Calculated properties

AlN (aluminium nitride), Zn_Al-Zn_Al complex, charge -1, spin 1/2, about Cs symmetry, nucleus: N with 3 Al at 1.85 to 1.88 Å and 1 Zn at 2.00 Å, 3.21 Å from the atom with the most spin, mean of 2 alike by r2SCAN on HSE06 geometries (remark: in a test radical the isotropic part was over 25% off the all-electron value) => a_iso(¹⁴N) 4.96 MHz, axial part b of the ¹⁴N hyperfine interaction (A∥ = a_iso + 2b) 3.38 MHz